DFT results

- SiH3(NiPr2) adsorbate on a bare silicon (100) substrate, p(2×2) buckled-dimer surface, coverage 0.85 per nm², reacted: split into SiC6H16N (on Si) and H (on Si), 1 Si-H bond opened: rev-vdW-DF2//r2SCAN+rVV10 (remark: the same calculation in r2SCAN+rVV10 missed its lab check; other products may be lower) reactive adsorption energy from the gas (negative if exothermic) -2.36 eV
- AlHMe2 adsorbed on hydroxylated anatase TiO2(001), with 4.7 terminal OH per nm², coverage 0.78 per nm², reacted: split into AlCH3 (on O) and CH4 (unbound), 1 Al-H and 1 Al-C bonds opened and 1 C-H bond formed: HSE06-D3//r2SCAN+rVV10 (remark: not checked against measurements; electrons probably enter the slab's conduction band, so it's sensitive to the cell and method; the real surface's reconstruction is left out; counts from the monomer, though the vapour can be largely dimers; other products may be lower) reactive adsorption energy from the gas (negative if exothermic) -2.33 eV
- GaMe3 adsorbed on dried amorphous SiO2, with strained, exposed Si and 1.4 free OH per nm², coverage 0.69 per nm², reacted: split into GaC2H6 (on O) and CH3 (on Si), 1 Ga-C bond opened: rev-vdW-DF2//r2SCAN+rVV10 (remark: the same calculation in r2SCAN+rVV10 missed its lab check; one small patch, and a learned potential made the glass; the surface is metastable, as it has a lower form; other products may be lower) reactive adsorption energy from the gas (negative if exothermic) -2.86 eV
- AsH3 adsorbed on Ru(0001)-(2×2)-O with 0.25 ML O in hcp hollows, coverage 0.99 per nm², reacted: split into As (on Ru) and 3 × H (on Ru), 3 As-H bonds opened: r2SCAN+rVV10 (remark: not checked against measurements; other products may be lower) reactive adsorption energy from the gas (negative if exothermic) -3.17 eV
- Ta(NMe2)5 adsorbed on bare C54-TiSi2(001), coverage 0.64 per nm², reacted: split into TaC8H24N4 (on Si and Ti) and C2H6N (on Ti), 1 Ta-N bond opened: r2SCAN+rVV10 (remark: not checked against measurements; the thin slab distorts; the surface is metastable, as it has a lower form; other products may be lower) reactive adsorption energy from the gas (negative if exothermic) -3.61 eV
- acetylacetone (enol) adsorbed on fluorinated bixbyite Y2O3(111), with 3.1 bridging F per nm², coverage 0.52 per nm², reacted: split into C5H7O2 (on Y) and H (on O), 1 O-H bond opened: rev-vdW-DF2//r2SCAN+rVV10 (remark: not checked against measurements; other products may be lower) reactive adsorption energy from the gas (negative if exothermic) -2.32 eV
- HBr on the hydroxylated (111) surface of cubic bixbyite In2O3, 3.4 bridging OH nm⁻², coverage 0.56 per nm², reacted: split into Br (on In) and H (on O), 1 Br-H bond opened: HSE06-D3//r2SCAN+rVV10 (remark: not checked against measurements; other products may be lower) reactive adsorption energy from the gas (negative if exothermic) -2.29 eV
- CF2 on clean Co(0001), coverage 1.19 per nm², reacted: split into CF (on Co) and F (on Co), 1 C-F bond opened: vdW-DF2 (remark: the same calculation in r2SCAN+rVV10 missed its lab check; other products may be lower) reactive adsorption energy from the gas (negative if exothermic) -2.93 eV
- SiH2 adsorbate on non-crystalline HfO2 with an areal density of 6.7 OH groups per nm², coverage 0.84 per nm², reacted: SiOH3 (with OH from the surface, on O): RPBE-D3//r2SCAN+rVV10 (remark: not checked against measurements; one small patch, and a learned potential made the glass; other products may be lower) reactive adsorption energy from the gas (negative if exothermic) -0.94 eV
- adsorption structure of WF6 on bare, non-hydroxylated α-Al2O3(0001), coverage 0.73 per nm², reacted: split into WF4 (on Al and O) and 2 × F (on Al), 2 W-F bonds opened: RPBE-D3//r2SCAN+rVV10 (remark: not checked against measurements; other products may be lower) reactive adsorption energy from the gas (negative if exothermic) -3.21 eV
- adsorbed (CH3)3Ga on a bare InP(110) surface, coverage 0.68 per nm², reacted: split into GaC2H6 (on P) and CH3 (on In), 1 Ga-C bond opened: rev-vdW-DF2//r2SCAN+rVV10 (remark: the same calculation in r2SCAN+rVV10 missed its lab check; other products may be lower) reactive adsorption energy from the gas (negative if exothermic) -1.16 eV
- W(CO)6 adsorbed on Mo(110), with half a layer of O in threefold hollows (2×1), coverage 0.89 per nm², reacted: split into WC5O5 (on Mo and O) and CO (on Mo), 1 W-C bond opened: r2SCAN+rVV10 (remark: not checked against measurements; other products may be lower) reactive adsorption energy from the gas (negative if exothermic) -1.42 eV